Computed values

* LaNi2Zn5, (010)-oriented slab, around 7 Å in thickness, indices relative to the ordered structure's axes, outermost Zn exchanged for Mg: HSE06 hybrid DFT calculated VBM–CBM gap 0.00 eV
* TaTi2WMo2 (P4/mmm, tetragonal): HSE06 hybrid DFT calculated VBM–CBM gap 0.00 eV
* SrMgSn (Pnma, orthorhombic): HSE06 hybrid DFT calculated VBM–CBM gap 0.00 eV
* Pb4CdTe5 (C2/m, monoclinic): HISS calculated VBM–CBM gap 1.00 eV
* Ru2Ni3Al5 (Cmmm): revTPSS calculated VBM–CBM gap 0.00 eV
* BaBi5 (Immm), (100) surface, 10.1 Å film: r2SCAN meta-GGA calculated VBM–CBM gap 0.00 eV
* SrAg2Te2(001) (C2/c, monoclinic), 13.5 Å thick layer: HSE06 hybrid DFT calculated VBM–CBM gap 1.66 eV
* BaPd2Ag4(100) (I4/mmm, tetragonal), 7.0 Å thick layer: r2SCAN meta-GGA calculated VBM–CBM gap 0.00 eV
* Ba4AgGe (C2/c, monoclinic): r2SCAN+SOC calculated VBM–CBM gap 0.00 eV
* BaOsFeO6(11-20) (P312, trigonal), 7.6 Å thick layer: HSE12 calculated VBM–CBM gap 1.26 eV
* NaLi5Te2F2 (I4/mmm, tetragonal): TASK calculated VBM–CBM gap 5.05 eV
* GaAl7Sb2As6 (Pmm2): r2SCAN50 calculated VBM–CBM gap 3.43 eV